DFT results

Crystal, Space group, Case, Theory, Remark, Result
TiAl2GaO6, R3, -, r2SCAN, doubtful: it includes the strain energy of another functional's geometry, formation energy from the elements -2.92 eV/atom
tetragonal O2 Zr1, "P42/nmc, #137", "vanadium substituting for zirconium, sublattice concentration 1/8", PBE, -, substitution energy E_sub 3.92 eV